With DFT-PBEsol, we obtain for B2 CuPd (remark: doubtful) a DOS within ~0.4 eV of EF of 0.654 states/eV per atom.
With DFT (r2SCAN), we obtain for a neutral calcium-site vacancy (site 2 of 2) in Ca3LaSi8 (space group P-4m2) (24 atoms per supercell) a DOS within ~0.4 eV of EF of 0.312 states/eV per atom.
Calculations on a substitutional tungsten impurity at the molybdenum site in Mo2GaC MAX phase (25% W substitution) with DFT-PBEsol yield a DOS within ~0.4 eV of EF of 0.567 states/eV per atom.
With DFT-PBEsol, we obtain for Cu substituting for Ni (next to 3 Si) in Ni7Si4 (space group P-6m2) (1 in 21) a DOS within ~0.4 eV of EF of 0.479 states/eV per atom.
Calculations on As substituting for S (site 3 of 3) in TaMoS3Se (space group P3m1) (16.7% As) with vdW-DF-cx (remark: doubtful: the average over energy may be far from the value at the Fermi level itself, and can even change the other way) yield a DOS within ~0.4 eV of EF of 0.390 states/eV per atom.
With DFT-PBE, we obtain for a neutral germanium-site vacancy (next to 1 Ge and 3 Sn) in SnGeSi (space group P3m1) (24 atoms per supercell) a DOS within ~0.4 eV of EF of 0.247 states/eV per atom.
With DFT-PBEsol, we obtain for a neutral indium-site vacancy in AgInTe2 (space group R3m) (28 atoms per supercell) a DOS within ~0.4 eV of EF of 0.355 states/eV per atom.
With PBE+D3(BJ), we obtain for neutral selenium on the tellurium site (site 2 of 3) in V2SeTe3 (space group P3m1) (24 atoms per supercell) a DOS within ~0.4 eV of EF of 0.561 states/eV per atom, a spin polarization P close to the Fermi level of -20.53 %, a total magnetization of the cell of 6.709 μ_B and a maximum atom-resolved spin moment of 0.845 μ_B.
Calculations on WSnTe2Se2 (space group P-1) with DFT (r2SCAN) yield a DOS within ~0.4 eV of EF of 0.451 states/eV per atom.
Calculations on a substitutional antimony impurity at the silicon site in CrB-type CaSi (12.5% Sb substitution) with DFT-PBEsol (remark: doubtful: the average over energy may be far from the value at the Fermi level itself, and can even change the other way) yield a DOS within ~0.4 eV of EF of 0.459 states/eV per atom.
Calculations on a substitutional nitrogen impurity at the carbon site (site 2 of 3) in TaTi4C5 (space group R-3m) (6.67% N substitution) with DFT-PBEsol yield a DOS within ~0.4 eV of EF of 0.239 states/eV per atom.
Calculations on Ti2NbN3 (space group I4/mmm) with PBE+rVV10L yield a DOS within ~0.4 eV of EF of 0.427 states/eV per atom.
Calculations on Ba3CaRu2O9 (space group P-3m1) with DFT (r2SCAN) (remark: doubtful) yield a DOS within ~0.4 eV of EF of 0.556 states/eV per atom.
Calculations on a substitutional bismuth impurity at the niobium site in 1T-NbSe2 (25% Bi substitution) with LDA (VWN) yield a DOS within ~0.4 eV of EF of 0.428 states/eV per atom.
Calculations on a substitutional yttrium impurity at the hafnium site in Hf2CSn MAX phase (space group P6_3/mmc) (6.25% Y substitution) with DFT-PBE yield a DOS within ~0.4 eV of EF of 0.319 states/eV per atom.
Calculations on PtSeS (space group P3m1) with rSCAN yield a DOS within ~0.4 eV of EF of 0.101 states/eV per atom.